Calculated properties

CuPt-ordered In$_{2}$AsSb, +0.8% biaxial strain parallel to (11-20) by PET-OMat-S (machine-learned potential) -> E$_{strain}$ 1.101 meV atom⁻¹, mean in-plane stress (negative in compression) 0.653 GPa
PbMg$_{2}$SeTe$_{2}$ [Imm2, No. 44], +2% uniaxial deformation along [010] by SCAN -> theoretical bandgap energy 1.48 eV
NiAl$_{3}$ [R-3m, No. 166] by DFT-PBE -> mean atomic volume 14.6 A^3/atom
Ga$_{3}$AlN$_{4}$ [Cm, No. 8], -2.4% uniaxial deformation along [001] by PET-OMAD-S (machine-learned potential) -> E$_{strain}$ 5.579 meV atom⁻¹, σ (uniaxial, tension positive) -6.587 GPa
HgS [P6$_{3}$mc, No. 186], +3.38% [11-20]/[1-100] shear strain by LAK -> theoretical bandgap energy 0.00 eV; vs experimental value: unstrained HgS (trigonal): band gap 2.0 eV (approximate value)
KHgCl3 [Pm-3m] by SevenNet-l3i5 (machine-learned potential) -> VRH shear modulus G 9.28 GPa, modulus of elasticity (Hill average) 25.01 GPa, elastic tensor component C$_{11}$ 44.79 GPa, elastic tensor component C$_{12}$ 18.80 GPa, elastic tensor component C$_{44}$ 7.38 GPa, Poisson's ratio from the Hill-averaged bulk and shear moduli 0.348
MoS$_{2}$, 2D form, +1.5% in-plane biaxial strain by non-SCC DFTB+LJ (tight binding) -> electron band mass 0.57 m_e
Cd$_{2}$HgSTe$_{2}$ [P3m1, No. 156] by DFT-PBEsol -> elastic tensor component C$_{44}$ 12.31 GPa, Poisson's ratio from the Hill-averaged bulk and shear moduli 0.360, v$_{L}$ (polycrystal) 3.190 km s⁻¹, polycrystalline transverse sound velocity 1.492 km s⁻¹, Θ$_{D}$ (elastic) 159.4 K
Hf$_{3}$TiS$_{8}$ [I-42m, No. 121] by GLLB-SC -> theoretical lowest direct bandgap 1.495 eV
LaYPt$_{4}$Sn$_{4}$ [P4mm, No. 99] by DFT-PBE -> mean atomic volume 23.2 A^3/atom
SrAl$_{2}$ZrO$_{6}$ [P4/mmm, No. 123], at 2 GPa by DFT-r2SCAN -> lattice parameter a 3.673 angstrom, lattice parameter c 7.354 angstrom, density 5.503 g cm⁻³, ⟨d$_{NN}$⟩ 1.974 angstrom, minimum distance from Al to its nearest neighbors 1.815 angstrom, longest Al bond length in the first coordination shell 1.862 angstrom
Mg$_{2}$Zn$_{3}$O$_{5}$ [Imm2, No. 44], +1% biaxial strain parallel to (010) by DFT-PBEsol -> direction-averaged hole mass m$_{h}$ (harmonic mean) 1.172 m_e, E$_{strain}$ 1.522 meV atom⁻¹, mean in-plane stress (negative in compression) 2.229 GPa